Calculated properties

crystal	space group	method	result
C9H20Cl4N4O2Si	P21, monoclinic	r2SCAN+rVV10	me* (DOS) 4.7 m₀; NC (300 K) 2.6e+20 per cm³; CB1–CB2 separation 0.00 eV; effective mass of holes 9.2 m₀; mh* (DOS) 9.3 m₀; NV (300 K) 7.2e+20 per cm³
AlF6FrMn	Imma, orthorhombic	r2SCAN+U	me* (DOS) 0.45 m₀; NC (300 K) 7.6e+18 per cm³; energy separation to the next conduction band of the same spin 1.23 eV; effective mass of holes 47 m₀; mh* (DOS) 23 m₀; NV (300 K) 2.8e+21 per cm³
Br8Li2NpSn	P-1, triclinic	r2SCAN+rVV10	me* (DOS) 13 m₀; NC (300 K) 1.2e+21 per cm³; energy separation to the next conduction band of the same spin 0.00 eV; opposite-spin CB edge relative to the overall CB minimum 0.61 eV; effective mass of holes 1.2 m₀; mh* (DOS) 1.2 m₀
AgLi2Sb	F-43m, cubic	DFT-r2SCAN	me* (DOS) 0.12 m₀; NC (300 K) 1.1e+18 per cm³; CB1–CB2 separation 1.61 eV; effective mass of holes 0.21 m₀; mh* (DOS) 0.94 m₀; NV (300 K) 2.3e+19 per cm³
CrMgS4Y	Imma, orthorhombic	DFT-r2SCAN	me* (DOS) 1.6 m₀; NC (300 K) 4.9e+19 per cm³; energy separation to the next conduction band of the same spin 0.00 eV; effective mass of holes 1.8 m₀; mh* (DOS) 2.9 m₀; NV (300 K) 1.2e+20 per cm³
Ca2Na3O6U	C2/m, monoclinic	r2SCAN+U	me* (DOS) 11 m₀; NC (300 K) 9.2e+20 per cm³; energy separation to the next conduction band of the same spin 0.00 eV; opposite-spin CB edge relative to the overall CB minimum 0.09 eV; mh* (DOS) 27 m₀; NV (300 K) 3.6e+21 per cm³
AsCa4OP	I4mm, tetragonal	DFT-r2SCAN	me* (DOS) 0.39 m₀; NC (300 K) 6.1e+18 per cm³; CB1–CB2 separation 0.64 eV; effective mass of holes 0.85 m₀; mh* (DOS) 1.4 m₀; NV (300 K) 4.1e+19 per cm³
C12H18Br2N2O2	P-1, triclinic	r2SCAN+rVV10	me* (DOS) 11 m₀; NC (300 K) 9e+20 per cm³; CB1–CB2 separation 0.07 eV; effective mass of holes 15 m₀; mh* (DOS) 12 m₀; NV (300 K) 1.1e+21 per cm³
NpRbS2	P63/mmc, hexagonal	r2SCAN+rVV10	me* (DOS) 0.75 m₀; NC (300 K) 1.6e+19 per cm³; energy separation to the next conduction band of the same spin 0.23 eV; opposite-spin CB edge relative to the overall CB minimum 0.49 eV; effective mass of holes 1.1 m₀; mh* (DOS) 2.1 m₀
CoF6K2	Fm-3m, cubic	r2SCAN+U	me* (DOS) 17 m₀; NC (300 K) 1.8e+21 per cm³; energy separation to the next conduction band of the same spin 1.03 eV; opposite-spin CB edge relative to the overall CB minimum 0.38 eV; effective mass of holes 14 m₀; mh* (DOS) 12 m₀
NaTlUCl6	P-31c	r2SCAN+U	me* (DOS) 17 m₀; NC (300 K) 1.8e+21 per cm³; energy separation to the next conduction band of the same spin 0.00 eV; opposite-spin CB edge relative to the overall CB minimum 0.92 eV; effective mass of holes 14 m₀; mh* (DOS) 6.6 m₀
AsMgMnO5	P212121, orthorhombic	r2SCAN+U	me* (DOS) 1.2 m₀; NC (300 K) 3.2e+19 per cm³; energy separation to the next conduction band of the same spin 0.00 eV; opposite-spin CB edge relative to the overall CB minimum 1.55 eV; effective mass of holes 1.7 m₀; mh* (DOS) 1.0 m₀
F7GdHf	P21, monoclinic	DFT-r2SCAN	me* (DOS) 45 m₀; NC (300 K) 7.7e+21 per cm³; energy separation to the next conduction band of the same spin 0.00 eV; effective mass of holes 48 m₀; mh* (DOS) 21 m₀; NV (300 K) 2.4e+21 per cm³
ZnNi2O4	Cm	r2SCAN+U	me* (DOS) 1.0 m₀; NC (300 K) 2.6e+19 per cm³; energy separation to the next conduction band of the same spin 0.21 eV; opposite-spin CB edge relative to the overall CB minimum 0.40 eV; effective mass of holes 3.2 m₀; mh* (DOS) 2.6 m₀
Cl3Cs2K	P-3m1, trigonal	r2SCAN+rVV10	me* (DOS) 0.43 m₀; NC (300 K) 7e+18 per cm³; CB1–CB2 separation 1.08 eV; effective mass of holes 6.7 m₀; mh* (DOS) 13 m₀; NV (300 K) 1.2e+21 per cm³
Ba3AlP3	P21/c	r2SCAN+rVV10	me* (DOS) 1.1 m₀; NC (300 K) 2.8e+19 per cm³; CB1–CB2 separation 0.00 eV; effective mass of holes 2.7 m₀; mh* (DOS) 6.7 m₀; NV (300 K) 4.3e+20 per cm³
Ba3MoO9Yb2	P-3m1, trigonal	DFT-r2SCAN	me* (DOS) 16 m₀; NC (300 K) 1.6e+21 per cm³; energy separation to the next conduction band of the same spin 0.00 eV; effective mass of holes 9.9 m₀; mh* (DOS) 5.3 m₀; NV (300 K) 3.1e+20 per cm³
Ba2CmRuO6	Fm-3m, cubic	DFT-r2SCAN	me* (DOS) 0.90 m₀; NC (300 K) 2.2e+19 per cm³; energy separation to the next conduction band of the same spin 0.84 eV; opposite-spin CB edge relative to the overall CB minimum 2.71 eV; effective mass of holes 0.80 m₀; mh* (DOS) 1.6 m₀
Sr4GeP4	P42/nmc	r2SCAN+rVV10	me* (DOS) 0.91 m₀; NC (300 K) 2.2e+19 per cm³; CB1–CB2 separation 0.49 eV; effective mass of holes 1.1 m₀; mh* (DOS) 2.3 m₀; NV (300 K) 8.5e+19 per cm³
CuGa5S8	C2, monoclinic	DFT-r2SCAN	me* (DOS) 0.26 m₀; NC (300 K) 3.4e+18 per cm³; CB1–CB2 separation 0.72 eV; effective mass of holes 1.5 m₀; mh* (DOS) 3.0 m₀; NV (300 K) 1.3e+20 per cm³
C7H10BrNO4S	P-1, triclinic	r2SCAN+rVV10	me* (DOS) 3.5 m₀; NC (300 K) 1.6e+20 per cm³; CB1–CB2 separation 0.06 eV; effective mass of holes 5.7 m₀; mh* (DOS) 5.0 m₀; NV (300 K) 2.8e+20 per cm³
As3InSr3	Pnma, orthorhombic	r2SCAN+rVV10	me* (DOS) 0.64 m₀; NC (300 K) 1.3e+19 per cm³; CB1–CB2 separation 0.00 eV; effective mass of holes 0.52 m₀; mh* (DOS) 0.67 m₀; NV (300 K) 1.4e+19 per cm³
BaHNSr	R3m, rhombohedral	DFT-r2SCAN	me* (DOS) 3.1 m₀; NC (300 K) 1.4e+20 per cm³; CB1–CB2 separation 0.81 eV; effective mass of holes 4.9 m₀; mh* (DOS) 11 m₀; NV (300 K) 9.4e+20 per cm³
BeBr10Sc6	P-1, triclinic	r2SCAN+rVV10	me* (DOS) 2.6 m₀; NC (300 K) 1e+20 per cm³; energy separation to the next conduction band of the same spin 0.02 eV; effective mass of holes 3.4 m₀; mh* (DOS) 5.0 m₀; NV (300 K) 2.8e+20 per cm³
AgCuSe	Cmcm, orthorhombic	DFT-r2SCAN	me* (DOS) 0.49 m₀; NC (300 K) 8.7e+18 per cm³; CB1–CB2 separation 0.69 eV; effective mass of holes 0.41 m₀; mh* (DOS) 0.70 m₀; NV (300 K) 1.5e+19 per cm³
Cd3Cl8Ge	R-3m, rhombohedral	r2SCAN+rVV10	me* (DOS) 0.44 m₀; NC (300 K) 7.3e+18 per cm³; CB1–CB2 separation 0.61 eV; effective mass of holes 2.8 m₀; mh* (DOS) 9.3 m₀; NV (300 K) 7.1e+20 per cm³
ordered GeSe1.5S0.5	Cm, monoclinic	r2SCAN+rVV10	me* (DOS) 0.52 m₀; NC (300 K) 9.5e+18 per cm³; CB1–CB2 separation 1.97 eV; effective mass of holes 1.8 m₀; mh* (DOS) 2.8 m₀; NV (300 K) 1.2e+20 per cm³
F12Fr2KMo3	R-3m, rhombohedral	r2SCAN+U	me* (DOS) 1.2 m₀; NC (300 K) 3.2e+19 per cm³; energy separation to the next conduction band of the same spin 0.48 eV; opposite-spin CB edge relative to the overall CB minimum 0.12 eV; effective mass of holes 4.1 m₀; mh* (DOS) 6.3 m₀
Ca2ZnZrS5	Cmc21	DFT-r2SCAN	me* (DOS) 1.2 m₀; NC (300 K) 3.4e+19 per cm³; CB1–CB2 separation 0.15 eV; effective mass of holes 0.65 m₀; mh* (DOS) 0.71 m₀; NV (300 K) 1.5e+19 per cm³
CdRb2S8U3	R3m, rhombohedral	r2SCAN+rVV10	me* (DOS) 4.6 m₀; NC (300 K) 2.5e+20 per cm³; energy separation to the next conduction band of the same spin 0.03 eV; opposite-spin CB edge relative to the overall CB minimum 0.84 eV; effective mass of holes 21 m₀; mh* (DOS) 10 m₀
CsF6NiRh	P312, trigonal	r2SCAN+U	me* (DOS) 15 m₀; NC (300 K) 1.5e+21 per cm³; energy separation to the next conduction band of the same spin 0.01 eV; opposite-spin CB edge relative to the overall CB minimum 0.02 eV; mh* (DOS) 34 m₀; NV (300 K) 5.1e+21 per cm³
MgP4O6Cl10	P-1	r2SCAN+rVV10	me* (DOS) 6.2 m₀; NC (300 K) 3.9e+20 per cm³; CB1–CB2 separation 0.00 eV; mh* (DOS) 13 m₀; NV (300 K) 1.1e+21 per cm³; E(VB) − E(VB−1) 0.07 eV